Compound & Symmetry & System & Functional & Remark & Result \\
\hline
TaMo3S7Te & P3m1 & +6.75% shear strain between [11-20] and [1-100] & rev-vdW-DF2 & - & DOS within ~0.4 eV of EF 0.240 states/eV per atom; E_strain 19.70 meV atom⁻¹; σ_shear 4.788 GPa \\
FeIr4 & C2/m & - & HSE & - & DOS within ~0.4 eV of EF 0.515 states/eV per atom; maximum site-projected spin moment 3.557 μ_B \\
Ir3NiSi2 & P-4m2 & - & HSE & - & DOS within ~0.4 eV of EF 0.374 states/eV per atom \\
GaB5P6 & P3m1 & +1.5% biaxial strain in the (10-10) plane & HSE & - & DOS within ~0.4 eV of EF 0.037 states/eV per atom \\
TaB12 & Fm-3m & - & LAK & - & DOS within ~0.4 eV of EF 0.118 states/eV per atom \\
ordered Y3Ag2Al0.5Ga0.5 & C2/m & +1.6% biaxial strain parallel to (010) & r²SCAN & - & DOS within ~0.4 eV of EF 0.734 states/eV per atom; E_strain 4.259 meV atom⁻¹; average in-plane stress (tensile positive) 1.686 GPa \\
GePb8C3 & P3m1 & - & GGA-PBEsol & - & DOS within ~0.4 eV of EF 0.424 states/eV per atom \\
Y2FeCoGe4 & C2 & +2.25% biaxial strain in the (001) plane, other dimensions held & r²SCAN & - & DOS within ~0.4 eV of EF 0.699 states/eV per atom; E_strain 13.98 meV atom⁻¹; average in-plane stress (tensile positive) 5.349 GPa \\
Ni3AuSn2 & P6_3/mmc & - & MVS & - & DOS within ~0.4 eV of EF 0.505 states/eV per atom \\
PbGe8C7 & P3m1 & - & r²SCAN+rVV10 & - & DOS within ~0.4 eV of EF 0.200 states/eV per atom \\
PtNi8CuSn2 & P3m1 & - & r²SCAN+rVV10 & - & DOS within ~0.4 eV of EF 1.053 states/eV per atom \\
RuIrNi4Si6 & Pmm2 & - & GGA-PBEsol & - & DOS within ~0.4 eV of EF 0.296 states/eV per atom; Hill-averaged shear modulus GH 102.0 GPa; VRH-averaged elastic modulus E 263.7 GPa; Voigt-Reuss-Hill Poisson ratio ν_VRH 0.292; polycrystalline longitudinal sound velocity 6.566 km s⁻¹; shear sound speed (polycrystalline) 3.559 km s⁻¹ \\
TaMnIr2 & Pmmm & - & GGA-PBEsol & not the ground state & DOS within ~0.4 eV of EF 0.818 states/eV per atom; maximum site-projected spin moment 2.040 μ_B \\
Ni2SiSe4 & Fd-3m & - & optPBE-vdW & - & DOS within ~0.4 eV of EF 0.660 states/eV per atom; Hill-averaged shear modulus GH 18.14 GPa; VRH-averaged elastic modulus E 50.41 GPa; C11 84.15 GPa; C12 71.94 GPa; C44 36.11 GPa \\
ordered Hf0.6Ti0.4Se1.8Te0.2 & P3m1 & ε = -4.5% along [11-20], all other strain components zero & rev-vdW-DF2 & doubtful: the average over energy may be far from the value at the Fermi level itself, and can even change the other way & DOS within ~0.4 eV of EF 0.286 states/eV per atom \\
V3Se4 & P-1 & [100] axis strained uniaxially by +0.75% & GGA-PBEsol & - & DOS within ~0.4 eV of EF 0.628 states/eV per atom; maximum site-projected spin moment 1.579 μ_B; E_strain 0.422 meV atom⁻¹; longitudinal stress in uniaxial tension (+) or compression (−) 1.077 GPa \\
Sn2VMo2Se10 & P-3m1 & - & rVV10 & - & DOS within ~0.4 eV of EF 0.579 states/eV per atom; spin polarisation of the electronic states near the Fermi level 25.40 %; maximum site-projected spin moment 1.346 μ_B \\
Ag2Te2O7 & Imma & +1.5% biaxial strain parallel to (001) & MS-PBEl & doubtful: the average over energy may be far from the value at the Fermi level itself, and can even change the other way & DOS within ~0.4 eV of EF 0.303 states/eV per atom \\
BaEu2Cu6Al3 & C2/m & +1.2% biaxial strain in the (010) plane & r²SCAN & - & DOS within ~0.4 eV of EF 1.250 states/eV per atom; spin polarisation of the electronic states near the Fermi level 63.32 %; maximum site-projected spin moment 6.530 μ_B \\
ordered NbW0.25Mo0.75 & I4/mmm & ordered, space group I4/mmm, 50% unlike pairs & OFR2 & - & DOS within ~0.4 eV of EF 0.720 states/eV per atom \\
Rh5PtAl6 & Cmmm & - & HSE12 & - & DOS within ~0.4 eV of EF 0.197 states/eV per atom \\
La2IrO5 & I4/m & at 5 gigapascals & GGA-PBEsol & - & DOS within ~0.4 eV of EF 0.546 states/eV per atom \\
Sc5GeSeS4 & C2/m & - & r²SCAN & - & DOS within ~0.4 eV of EF 0.218 states/eV per atom \\
La2Cu2O5 & Pbam & -1.2% biaxial strain parallel to (001) & r²SCAN+SOC & - & DOS within ~0.4 eV of EF 0.236 states/eV per atom \\
ordered Hf0.75Ti0.25TaSi & Amm2 & [010] axis strained uniaxially by -1% & TPSS & - & DOS within ~0.4 eV of EF 0.500 states/eV per atom \\
Ti6Co5Ir & Immm & +1% uniaxial strain along [010] & GGA-PBEsol & - & DOS within ~0.4 eV of EF 1.074 states/eV per atom; spin polarisation of the electronic states near the Fermi level 16.36 %; maximum site-projected spin moment 0.967 μ_B; E_strain 0.665 meV atom⁻¹; longitudinal stress in uniaxial tension (+) or compression (−) 1.458 GPa \\
Ta2MoCo6Al3 & P4/mmm & - & GGA-PBEsol & - & DOS within ~0.4 eV of EF 0.680 states/eV per atom \\
CsNpAgS3 & Cmcm & (001) plane strained biaxially by +3.6%, remaining dimensions unchanged & GGA-PBEsol & - & DOS within ~0.4 eV of EF 1.008 states/eV per atom; spin polarisation of the electronic states near the Fermi level 100 %; maximum site-projected spin moment 3.006 μ_B; E_strain 15.26 meV atom⁻¹; average in-plane stress (tensile positive) 2.378 GPa \\
NiIn5 & I4/mcm & - & LDA & - & DOS within ~0.4 eV of EF 0.361 states/eV per atom \\
ZrSnSi4CGe5 & R3 & - & LDA & - & DOS within ~0.4 eV of EF 0.465 states/eV per atom \\
SrPdIn3Ga & Cm & [010] axis strained uniaxially by -1% & HSE & - & DOS within ~0.4 eV of EF 0.332 states/eV per atom; E_strain 0.660 meV atom⁻¹; longitudinal stress in uniaxial tension (+) or compression (−) -0.790 GPa \\
YSiGe & P63/mmc & - & HSE & - & DOS within ~0.4 eV of EF 0.463 states/eV per atom \\